Calculated properties

With PBEsol + Landauer transport, we obtain for Mn solute at the fcc Cu Σ7 (321)[-111] STGB (substituting for Cu, 1.05 solute atoms per nm²) (remark: the same calculation in r2SCAN missed its lab check on pure metals' clean boundaries; the functionals differ widely on the added resistance; what a magnetic solute adds depends strongly on the functional; may not be converged) a specific resistance of one spin channel alone (spin up) of 0.313 fΩ m² and a specific resistance of one spin channel alone (spin down) of 0.398 fΩ m².
Calculations on the fcc Rh Σ3(111)[1-10] symmetric tilt GB (coherent twin) with Ni solute (substituting for Rh, 5.33 solute atoms per nm²) with LDA + Landauer transport (remark: the same calculation in r2SCAN missed its lab check on pure metals' clean boundaries; what a magnetic solute adds depends strongly on the functional; the functionals differ on the solute's moment; may not be converged; its magnetic state is unsure) yield a specific resistance of one spin channel alone (spin up) of 0.374 fΩ m² and a specific resistance of one spin channel alone (spin down) of 0.374 fΩ m².